{"formula": "wurtzite AlN with Fe on 8.33% of the cation sites", "case": "stress-free, one quasi-random Al44Fe4N48 cell", "xc": "DFT (r2SCAN)", "remark": "not checked against measurements", "a-axis length [Å]": 3.118, "cell parameter c [Å]": 4.996}
{"formula": "rutile SnO2", "sg": "No. 136", "case": "(Al_{Sn} + Nb_{Sn}) complex, charge +1, spin 1/2, about Cs symmetry, nucleus: Nb with 6 O at 1.89 to 2.08 Å, part of the defect, 4.69 Å from the atom with the most spin", "xc": "DD-PBE0 on HSE06 geometries", "remark": "transition-metal guests' couplings missed their lab check", "⁹³Nb isotropic hyperfine coupling constant [MHz]": -0.33, "anisotropic hyperfine constant b of ⁹³Nb (A∥ = a + 2b) [MHz]": 0.17}
{"formula": "bare Ru(0001) slab", "case": "C atom (bonded to H, O and 2 C; C-O 1.43 Å, C-C 1.51 to 1.52 Å; one of 3 alike) of intact adsorbed Hf(OiPr)4, coverage 0.63 × 10¹⁴ cm⁻²", "xc": "r²SCAN ΔSCF on r²SCAN+rVV10 geometries", "remark": "not checked against measurements", "core-level C 1s binding-energy shift (relative to C bonded to H, O and 2 C in gaseous Hf(OiPr)4, after adding the adsorbate-free surface's work function) [eV]": -0.46, "initial-state part of the C 1s shift (relative to C bonded to H, O and 2 C in gaseous Hf(OiPr)4, after adding the adsorbate-free surface's work function) [eV]": 1.53, "final-state (screening) part of the C 1s shift (relative to C bonded to H, O and 2 C in gaseous Hf(OiPr)4, after adding the adsorbate-free surface's work function) [eV]": -1.99}
{"formula": "second transition state in the aqueous cleavage of the Si-O bond of Si(CH2OH)(OH)2-OSiH3 (a cluster model of a low-k film or a silane's monolayer) by acid hydrolysis with H3O⁺", "case": "3 further explicit waters, etchant at 1 mol/L, associative path; at this point: Si-O breaks and H transfer", "xc": "ωB97M-V/SMD//B3LYP-D4", "Wiberg index of the scissile Si–O bond to the leaving group": 0.31, "IAO atomic charge at the Si centre [e]": 1.79, "leaving O atom charge (IAO) [e]": -0.84}
{"formula": "RhAl", "sg": "No. 221", "case": "Ta diffusion by exchange with a vacancy, at a Rh lattice site with a paired Rh vacancy, rich limits bounded by the pure elements or by spontaneously forming vacancies, no competing compounds included", "xc": "RPBE on r²SCAN geometries", "remark": "the same calculation in r2SCAN missed its lab check; an upper bound; diffusion in real samples may be far faster", "activation energy of diffusion with equilibrium vacancies, Rh-rich [eV]": 4.70, "activation energy of diffusion with equilibrium vacancies, Al-rich [eV]": 3.11}
{"formula": "α-quartz SiO2", "case": "(Ge_{Si} + Li_{i}) complex, charge 0, spin 1/2, about C1 symmetry, nucleus: O with 1 Si at 1.61 Å, 1 Li at 1.83 Å and 1 Ge at 2.01 Å, 2.01 Å from the atom with the most spin", "xc": "PBEsol on HSE06 geometries", "remark": "this charge is never the stable one", "¹⁷O isotropic hyperfine coupling constant [MHz]": -144, "¹⁷O dipolar hyperfine coupling T (A∥ = a_iso + 2T) [MHz]": -30.2, "¹⁷O quadrupolar coupling constant CQ [MHz]": -3.34, "Voronoi spin population of the atom [electrons]": 0.194}
{"formula": "an As vacancy near the interface of Al2O3 on As-terminated In0.5Ga0.5As(001)", "case": "1.1 Å into the In0.5Ga0.5As from interface 1, the upper As-terminated (001) face of In0.5Ga0.5As against Al2O3, at a site bonded to 1 Al + 1 Ga + 1 In", "xc": "hybrid DFT (HSE06)", "remark": "one site in one model", "net spin moment, q = +3 [Bohr magnetons]": 0.00, "shortest Ga-In distance across the vacancy in charge state +3 [Å]": 5.07}
{"formula": "bare gold (111) substrate", "case": "band of the antisymmetric Si-C stretch of CH3 bonded to Si (mixed with the rock of CH3 bonded to Si; one mode per cell) at the reacting site after the step SiMe3(NMe2) → SiMe3* + NMe2*, cell area 1.2 nm²", "xc": "rev-vdW-DF2", "remark": "not checked against measurements; the real surface's full reconstruction is left out; the product may have lower forms", "IIR per cell (E ⊥ surface) [km/mol]": 0.0}